First-principles data

formula & symmetry & case & functional & remark & result \\
\hline
monoclinic CsTiTe2 & C2/c & (001) surface plane, 8.8 Å thick & HSE06 & - & ionization potential 5.20 eV \\
trigonal SrMg2F6 & P-31m & (11-20) surface plane, 5.2 Å thick & LDA & - & specific surface energy 0.81 J m-2 \\
orthorhombic CsVO3 (cesium metavanadate) & Pbcm & (010) surface plane, 12.1 Å thick & LDA & - & calculated minimum direct band gap 2.865 eV \\
tetragonal PdNi2Ge2Si & P4mm & - & PBEsol & - & electronic density of states near the Fermi level (within about 0.4 eV) 0.453 states/eV per atom \\
trigonal Rb2MgFeH6 & P-3m1 & (11-20) surface plane, 11.9 Å thick & HSE06 & - & calculated VBM–CBM gap 2.23 eV \\
trigonal TiMo3Se4Te4 & P3m1 & S-for-Se substitution (site 2 of 4), on 1 of 12 sublattice sites & rVV10 & - & substitution energy E_sub -0.42 eV \\
Sc3Rh2Al & P4/mmm & (110) surface, 4.6 Å film & HSE06 & doubtful: it includes the strain energy of another functional's geometry & specific surface energy 1.52 J m-2 \\
monoclinic Ga3Al2N2As3 & Cm & neutral As self-interstitial, pure-element reservoirs, 40-atom supercell & r2SCAN+D3(BJ) & - & defect formation energy 2.43 eV \\